Computed values

rev-vdW-DF2 predicts that atomic O adsorbed on Al/Cu-terminated η2-CuAl(001) (axes b < c < a) has a d(O_ads–Al_surf), shortest of 1.77 Å.
vdW-DF2 predicts that RuO4 adsorbate on the clean (111) surface of aluminum (molecular adsorption, coverage 0.91 nm⁻²) (remark: the slab relaxes otherwise than in r2SCAN+rVV10; at best metastable, as a reacted form is lower in r2SCAN+rVV10) has a length of the shortest adsorbate-to-surface O-Al bond of 1.73 Å.